DFT results

We ran r2SCAN meta-GGA on Zn3Mg2SSe4 (No. 160) ((10-10) plane strained biaxially by +3%, remaining dimensions unchanged) and found that its effective mass of electrons is 0.17 m0.
We ran rev-vdW-DF2 on SbN2F5 (No. 71) and found that its effective mass of electrons is 1.36 m0.